First-principles data

intermetallic Pd$_2$Cu (P-3m1), nonmagnetic calculation | r2SCAN | energy of formation -0.06 eV/atom
hafnium nitride (Hf$_5$N$_4$) (I4/m) | r2SCAN | bulk modulus 241 GPa